Computed values

HSE06@PBE predicts that ordered Na₂MgSe₀.₅S₁.₅ in #25 has a computed bandgap of 3.54 eV.